Simulation summary

- unsupported w-ZnO(0001) film (P6_3mc, 7 cation layers), 2×2 cell, with 2 × (OH⁻ added on the positive face and H⁺ added on the negative face), doped with 1 Ga for Zn and 1 N for O per 36 Å² cell, dopants in the outermost cation layer at the polarization's negative face: PBEsol on r2SCAN+rVV10 geometries (remark: not checked against measurements) solution energy (taking up β-Ga2O3 and NH3 and giving off wurtzite ZnO and H2O) 0.028 eV per Ga